First-principles data

formula	space group	case	functional	remark	substitution energy [eV]
tetragonal MgLaRhSi$_2$	#119	Bi atom occupying a Si lattice site ($\mathrm{Bi_{Si}}$), 1 in 10	MACE-MPA-0 (machine-learned potential)	-	0.98
half-Heusler DyPdBi	-	Cu atom occupying a Pd lattice site ($\mathrm{Cu_{Pd}}$), 1 in 8	HSE	doubtful: it includes the strain energy of another functional's geometry	-14.66